Compound; Case; Theory; Remark; Result
non-crystalline Ga-Zn oxide of metal composition Ga:Zn = 1:5; O atom (bonded to 2 Ga and 1 Zn at 1.83 to 2.07 Å), quenched sample no. 7, free of defects; HSE06 on r²SCAN geometries; "such values missed their lab check; a learned potential made the glass"; NQCC C_Q for ¹⁷O 5.62 MHz
amorphous In-Ga-Zn-O (In:Ga:Zn = 1:3:6); "O atom (bonded to 2 Ga and 1 Zn; 3.45 Å from the defect) at an O vacancy (charge +2; the missing O was bonded to 1 In and 3 Zn; nearest metals Zn at 2.2 Å, Zn at 2.2 Å, Zn at 2.3 Å, In at 2.4 Å and Zn at 3.0 Å)"; r²SCAN; "such values missed their lab check; a learned potential made the glass; includes a lasting rearrangement of the glass; the sign means little, as η is near 1"; "NQCC C_Q for ¹⁷O 5.34 MHz; quadrupolar asymmetry parameter ηQ 0.97"
amorphous In-Ga-Zn-O (In:Ga:Zn = 1:3:2); "O atom (bonded to 1 In, 1 Ga and 1 Zn; 2.95 Å from the defect) at interstitial H (charge -1; as H on metal; nearest metals Zn at 1.7 Å, Zn at 1.7 Å, Ga at 2.6 Å, Ga at 3.0 Å and Zn at 3.6 Å)"; HSE06 on r²SCAN geometries; "such values missed their lab check; a learned potential made the glass; usually not the lowest form at this charge"; NQCC C_Q for ¹⁷O 5.72 MHz
non-crystalline In-Zn oxide of metal composition In:Zn = 1:2; "O atom (bonded to 3 In and 1 Zn; 2.95 Å from the defect) at an O vacancy (charge 0; the missing O was bonded to 2 In and 2 Zn; nearest metals In at 1.8 Å, Zn at 1.8 Å, Zn at 2.5 Å, In at 2.7 Å and Zn at 3.1 Å)"; r²SCAN; "such values missed their lab check; a learned potential made the glass"; "NQCC C_Q for ¹⁷O -1.74 MHz; quadrupolar asymmetry parameter ηQ 0.82"
amorphous In-Ga-Zn-O (In:Ga:Zn = 3:1:2); "O atom (bonded to 1 Ga and 3 Zn; 2.65 Å from the defect) at interstitial H (charge -1; as H on metal; nearest metals In at 1.8 Å, Zn at 2.0 Å, Ga at 2.7 Å, In at 2.8 Å and Zn at 2.9 Å)"; r²SCAN; "such values missed their lab check; a learned potential made the glass; usually not the lowest form at this charge; includes a lasting rearrangement of the glass"; "NQCC C_Q for ¹⁷O 3.99 MHz; quadrupolar asymmetry parameter ηQ 0.65"
amorphous Ga-Zn oxide (Ga:Zn = 2:1); "O atom (of a hydroxyl; neighbours Ga at 1.89 Å (which has 4 O), Zn at 2.09 Å (4 O), Zn at 2.45 Å (5 O); H at 0.990 Å; 0.99 Å from the defect) at interstitial H (charge -1; as a hydroxyl; nearest metals Ga at 2.2 Å, Ga at 2.2 Å, Zn at 2.4 Å, Ga at 2.9 Å and Ga at 3.1 Å)"; LAK on r²SCAN geometries; "such values missed their lab check; a learned potential made the glass; metals trap two of the electrons; the sign means little, as η is near 1"; "NQCC C_Q for ¹⁷O -4.33 MHz; quadrupolar asymmetry parameter ηQ 0.89"
non-crystalline Ga-Zn oxide of metal composition Ga:Zn = 1:1; "O atom (bonded to 1 Ga and 2 Zn; 2.84 Å from the defect) at an O vacancy holding one H (charge -1; as H on metal; the missing O was bonded to 1 Ga and 3 Zn; nearest metals Ga at 1.8 Å, Zn at 2.6 Å, Zn at 2.6 Å, Zn at 2.7 Å and Ga at 2.8 Å)"; r²SCAN; "such values missed their lab check; a learned potential made the glass; metals trap two of the electrons; includes a lasting rearrangement of the glass"; "NQCC C_Q for ¹⁷O 3.47 MHz; quadrupolar asymmetry parameter ηQ 0.36"
non-crystalline Ga-Zn oxide of metal composition Ga:Zn = 1:2; O atom (bonded to 1 Ga and 2 Zn at 1.87 to 2.03 Å), quenched sample no. 4, free of defects; r²SCAN; "such values missed their lab check; a learned potential made the glass"; "NQCC C_Q for ¹⁷O 4.81 MHz; quadrupolar asymmetry parameter ηQ 0.63"
amorphous In-Ga oxide (In:Ga = 1:1); "O atom (bonded to 1 In and 2 Ga; 3.35 Å from the defect) at an O vacancy (charge +2; the missing O was bonded to 1 In and 2 Ga; nearest metals Ga at 1.7 Å, Ga at 1.8 Å, In at 2.1 Å, Ga at 2.9 Å and Ga at 3.2 Å)"; LAK on r²SCAN geometries; "such values missed their lab check; a learned potential made the glass; includes a lasting rearrangement of the glass"; NQCC C_Q for ¹⁷O 5.31 MHz
amorphous In-Zn oxide (In:Zn = 1:5); "O atom (bonded to 2 In and 2 Zn; 3.62 Å from the defect) at an O vacancy holding one H (charge -1; as H on metal; the missing O was bonded to 1 In and 3 Zn; nearest metals Zn at 1.8 Å, Zn at 2.0 Å, Zn at 2.2 Å, In at 2.7 Å and Zn at 3.0 Å)"; r²SCAN; "such values missed their lab check; a learned potential made the glass; it may ionize in a larger cell; metals trap two of the electrons, and in HSE06 such forms are almost never as stable as charge +1; includes a lasting rearrangement of the glass; the sign means little, as η is near 1"; "NQCC C_Q for ¹⁷O 1.63 MHz; quadrupolar asymmetry parameter ηQ 0.95"
amorphous In-Ga-Zn-O (In:Ga:Zn = 10:1:1); "O atom (bonded to 4 In; 2.69 Å from the defect) at an O vacancy holding one H (charge -1; as H on metal; the missing O was bonded to 3 In and 1 Ga; nearest metals In at 1.8 Å, Ga at 1.9 Å, In at 2.4 Å, In at 2.8 Å and In at 3.4 Å)"; LAK on r²SCAN geometries; "such values missed their lab check; a learned potential made the glass; it may ionize in a larger cell; metals trap two of the electrons, and in HSE06 such forms are almost never as stable as charge +1; the sign means little, as η is near 1"; NQCC C_Q for ¹⁷O -2.08 MHz
amorphous In-Ga-Zn-O (In:Ga:Zn = 1:2:1); "O atom (bonded to 3 Ga and 1 Zn; to 3 Ga without the defect; 2.39 Å from the defect) at an O vacancy (charge +2; the missing O was bonded to 2 Ga and 2 Zn; nearest metals Ga at 2.1 Å, Zn at 2.2 Å, Zn at 2.5 Å, Ga at 2.6 Å and Ga at 3.4 Å)"; HSE06 on r²SCAN geometries; "such values missed their lab check; a learned potential made the glass"; NQCC C_Q for ¹⁷O -4.32 MHz
amorphous In-Ga-Zn-O (In:Ga:Zn = 5:1:6); "O atom (bonded to 2 In and 1 Zn; 2.73 Å from the defect) at an O vacancy with one H 2.1 Å away (charge -1; as H on metal; the missing O was bonded to 2 In and 2 Zn; the metals nearest to the vacant site are In at 1.4 Å, Zn at 2.2 Å, Zn at 2.6 Å, Zn at 2.7 Å and In at 2.7 Å)"; r²SCAN; "such values missed their lab check; a learned potential made the glass; the structure isn't a minimum in HSE06; it may ionize in a larger cell; metals trap two of the electrons, and in HSE06 such forms are almost never as stable as charge +1"; "NQCC C_Q for ¹⁷O 4.17 MHz; quadrupolar asymmetry parameter ηQ 0.09"
non-crystalline In-Ga oxide of metal composition In:Ga = 1:2; "O atom (bonded to 2 In and 1 Ga; 3.77 Å from the defect) at an O vacancy (charge +2; the missing O was bonded to 2 Ga; nearest metals Ga at 2.2 Å, Ga at 2.7 Å, Ga at 2.9 Å, In at 3.4 Å and In at 3.5 Å)"; r²SCAN; "such values missed their lab check; a learned potential made the glass"; "NQCC C_Q for ¹⁷O 5.26 MHz; quadrupolar asymmetry parameter ηQ 0.11"
amorphous In-Zn oxide (In:Zn = 2:1); "O atom (bonded to 2 In and 2 Zn; 3.96 Å from the defect) at an O vacancy (charge +2; the missing O was bonded to 3 In and 1 Zn; nearest metals In at 2.3 Å, Zn at 2.4 Å, In at 2.7 Å, In at 2.8 Å and In at 3.0 Å)"; r²SCAN; "such values missed their lab check; a learned potential made the glass; includes a lasting rearrangement of the glass"; "NQCC C_Q for ¹⁷O -3.97 MHz; quadrupolar asymmetry parameter ηQ 0.25"
non-crystalline Ga-Zn oxide of metal composition Ga:Zn = 5:1; "O atom (bonded to 2 Ga and 1 Zn; 3.21 Å from the defect) (the higher in coupling of 2 such) at an O vacancy holding one H (charge -1; as H on metal; the missing O was bonded to 3 Ga; nearest metals Ga at 1.6 Å, Ga at 1.7 Å, Ga at 2.1 Å, Ga at 3.2 Å and Ga at 3.6 Å)"; LAK on r²SCAN geometries; "such values missed their lab check; a learned potential made the glass; metals trap two of the electrons; the sign means little, as η is near 1"; NQCC C_Q for ¹⁷O 4.95 MHz
amorphous In-Ga-Zn-O (In:Ga:Zn = 2:1:2); O atom (bonded to 1 In, 1 Ga and 2 Zn at 1.89 to 2.46 Å), quenched sample no. 6, free of defects; r²SCAN; "such values missed their lab check; a learned potential made the glass"; "NQCC C_Q for ¹⁷O -2.19 MHz; quadrupolar asymmetry parameter ηQ 0.86"
amorphous In-Ga-Zn-O (In:Ga:Zn = 4:1:1); "O atom (bonded to 4 In; 2.86 Å from the defect) at an O vacancy (charge +2; the missing O was bonded to 2 In and 1 Zn; nearest metals Zn at 1.9 Å, In at 1.9 Å, In at 2.3 Å, In at 3.1 Å and In at 3.2 Å)"; r²SCAN; "such values missed their lab check; a learned potential made the glass"; "NQCC C_Q for ¹⁷O 2.16 MHz; quadrupolar asymmetry parameter ηQ 0.52"
amorphous In-Ga-Zn-O (In:Ga:Zn = 3:1:1); "O atom (bonded to 2 In and 2 Zn; 2.49 Å from the defect) at interstitial H (charge +1; as a hydroxyl; nearest metals Zn at 2.3 Å, Zn at 2.5 Å, In at 2.6 Å, In at 2.8 Å and In at 2.8 Å)"; HSE06 on r²SCAN geometries; "such values missed their lab check; a learned potential made the glass; includes a lasting rearrangement of the glass"; NQCC C_Q for ¹⁷O 3.44 MHz
non-crystalline In-Ga oxide of metal composition In:Ga = 3:1; "O atom (bonded to 3 In and 1 Ga; 3.88 Å from the defect) at interstitial H (charge -1; as a hydroxyl; nearest metals Ga at 2.4 Å, In at 2.4 Å, In at 2.5 Å, In at 2.7 Å and In at 3.5 Å)"; HSE06 on r²SCAN geometries; "such values missed their lab check; a learned potential made the glass; metals trap two of the electrons, and in HSE06 such forms are almost never as stable as charge +1; includes a lasting rearrangement of the glass"; NQCC C_Q for ¹⁷O -2.81 MHz
non-crystalline In-Zn oxide of metal composition In:Zn = 5:1; "O atom (bonded to 3 In and 1 Zn; 3.07 Å from the defect) at an O vacancy holding two H (charge +2; as one H on metal and a hydroxyl; the missing O was bonded to 2 In and 1 Zn; nearest metals Zn at 1.9 Å, In at 2.3 Å, In at 2.5 Å, Zn at 2.7 Å and In at 3.4 Å)"; HSE06 on r²SCAN geometries; "such values missed their lab check; a learned potential made the glass"; NQCC C_Q for ¹⁷O 4.01 MHz
amorphous In-Ga-Zn-O (In:Ga:Zn = 1:1:2); "O atom (bonded to 1 Ga and 2 Zn; 3.22 Å from the defect) at an O vacancy (charge +2; the missing O was bonded to 1 Ga and 3 Zn; nearest metals Zn at 2.1 Å, Zn at 2.3 Å, Ga at 2.9 Å, Zn at 2.9 Å and Zn at 3.4 Å)"; r²SCAN; "such values missed their lab check; a learned potential made the glass"; "NQCC C_Q for ¹⁷O 4.85 MHz; quadrupolar asymmetry parameter ηQ 0.20"
amorphous In-Ga-Zn-O (In:Ga:Zn = 3:2:1); "O atom (bonded to 1 In, 2 Ga and 1 Zn; 2.81 Å from the defect) at interstitial H (charge -1; as H on metal; nearest metals In at 1.8 Å, Zn at 2.1 Å, Ga at 2.7 Å, Zn at 3.1 Å and Ga at 3.5 Å)"; HSE06 on r²SCAN geometries; "such values missed their lab check; a learned potential made the glass; usually not the lowest form at this charge"; NQCC C_Q for ¹⁷O -3.04 MHz
amorphous In-Ga-Zn oxide (In:Ga:Zn = 1:4:1); O atom (bonded to 3 Ga at 1.85 to 1.99 Å), defect-free, quenched sample 5; r²SCAN; "such values missed their lab check; a learned potential made the glass"; "NQCC C_Q for ¹⁷O 4.79 MHz; quadrupolar asymmetry parameter ηQ 0.26"
amorphous In-Ga-Zn-O (In:Ga:Zn = 5:1:3); O atom (bonded to 2 In and 1 Zn at 1.84 to 2.12 Å), quenched sample no. 6, free of defects; r²SCAN; "such values missed their lab check; a learned potential made the glass"; "NQCC C_Q for ¹⁷O 5.06 MHz; quadrupolar asymmetry parameter ηQ 0.32"
amorphous In-Ga-Zn-O (In:Ga:Zn = 2:3:1); "O atom (bonded to 2 In and 1 Zn; 3.47 Å from the defect) at interstitial H (charge +1; as a hydroxyl; nearest metals Zn at 2.3 Å, Ga at 2.6 Å, In at 2.6 Å, In at 2.7 Å and Ga at 2.9 Å)"; HSE06 on r²SCAN geometries; "such values missed their lab check; a learned potential made the glass"; NQCC C_Q for ¹⁷O -2.55 MHz
non-crystalline In-Ga oxide of metal composition In:Ga = 1:5; "O atom (bonded to 1 In and 2 Ga; 3.69 Å from the defect) at interstitial H (charge -1; as a hydroxyl; nearest metals Ga at 2.5 Å, Ga at 2.5 Å, Ga at 2.6 Å, Ga at 2.6 Å and Ga at 2.9 Å)"; HSE06 on r²SCAN geometries; "such values missed their lab check; a learned potential made the glass; metals trap two of the electrons, and in HSE06 such forms are almost never as stable as charge +1; includes a lasting rearrangement of the glass"; NQCC C_Q for ¹⁷O 5.52 MHz
amorphous In-Ga-Zn-O (In:Ga:Zn = 2:1:3); "O atom (bonded to 2 In and 2 Zn; 3.72 Å from the defect) at interstitial H (charge -1; as H on metal; nearest metals In at 1.8 Å, Ga at 1.9 Å, Zn at 2.5 Å, Zn at 3.2 Å and In at 3.3 Å)"; HSE06 on r²SCAN geometries; "such values missed their lab check; a learned potential made the glass; usually not the lowest form at this charge; includes a lasting rearrangement of the glass"; NQCC C_Q for ¹⁷O -2.85 MHz
non-crystalline In-Ga oxide of metal composition In:Ga = 2:1; O atom (bonded to 3 In and 1 Ga at 1.90 to 2.52 Å), quenched sample no. 7, free of defects; HSE06 on r²SCAN geometries; "such values missed their lab check; a learned potential made the glass; the sign means little, as η is near 1"; NQCC C_Q for ¹⁷O 3.33 MHz
amorphous Ga2O3 (a-Ga2O3); "O atom (bonded to 3 Ga; 3.17 Å from the defect) at an O vacancy holding two H (charge +2; as one H on metal and a hydroxyl; the missing O was bonded to 3 Ga; nearest metals Ga at 1.8 Å, Ga at 1.8 Å, Ga at 2.3 Å, Ga at 2.9 Å and Ga at 3.3 Å)"; r²SCAN; "such values missed their lab check; a learned potential made the glass"; "NQCC C_Q for ¹⁷O 5.61 MHz; quadrupolar asymmetry parameter ηQ 0.33"
non-crystalline In-Zn oxide of metal composition In:Zn = 1:3; O atom (bonded to 3 In and 1 Zn at 1.94 to 2.15 Å), quenched sample no. 5, free of defects; HSE06 on r²SCAN geometries; "such values missed their lab check; a learned potential made the glass; the sign means little, as η is near 1"; NQCC C_Q for ¹⁷O -2.07 MHz
low-density a-InGaZnO4 model with ρ = 4.75 g·cm⁻³; "O atom (bonded to 2 In, 1 Ga and 1 Zn; 3.48 Å from the defect) at interstitial H (charge +1; as a hydroxyl; nearest metals Ga at 2.4 Å, Zn at 2.6 Å, In at 2.7 Å, Ga at 3.2 Å and Zn at 3.3 Å)"; HSE06 on r²SCAN geometries; "such values missed their lab check; a learned potential made the glass; includes a lasting rearrangement of the glass"; NQCC C_Q for ¹⁷O -2.39 MHz